Compound; Space group; Case; Theory; Remark; Result
BaSrHfTiO6; Pmmm; -; HSE06; -; theoretical band gap 3.76 eV
Ga3Al2N2As3; R3m; -; MACE-MPA-0 (machine-learned potential); without LO-TO splitting; highest-frequency Γ mode without LO–TO splitting 598 cm⁻¹
K2AgMnF6; Fm-3m; -; GGA-PBEsol; -; "N(E) within ~0.2 eV of EF 0.198 states/eV per atom; near-EF spin polarization 100 %; highest spin moment of any atom 3.749 μB"
Ti2Ag; I4/mmm; at 4.5 GPa; LDA; -; "N(E) within ~0.2 eV of EF 0.703 states/eV per atom; average band velocity magnitude at EF 3.411 10⁵ m/s"
Cu2InGaO4; P-3m1; -; SevenNet-l3i5 (machine-learned potential); -; formation energy -1.20 eV atom⁻¹
Zr2SiO3; P-6m2; -; r²SCAN; doubtful: it includes the strain energy of another functional's geometry; formation energy -2.02 eV atom⁻¹
Ba2Fe4P3Br3; Amm2; -; PET-OMat-S (machine-learned potential); -; bulk elastic modulus 32 GPa
Pb3Ge8C; Pm; -; PET-OMat-S (machine-learned potential); -; formation energy 0.33 eV atom⁻¹
BaCoHfO4; I4mm; -; PET-OMat-S (machine-learned potential); -; volume per atom 13.8 A^3/atom
Fe2Ni4GeSi; P4/mmm; -; LDA; -; total magnetic moment per atom 0.64 Bohr magnetons per atom
HfZrP2ICl; -; isolated sheet; rev-vdW-DF2; -; EA 4.63 eV
SnSi3CGe3; Cm; -; MACE-MPA-0 (machine-learned potential); without LO-TO splitting; highest-frequency Γ mode without LO–TO splitting 526 cm⁻¹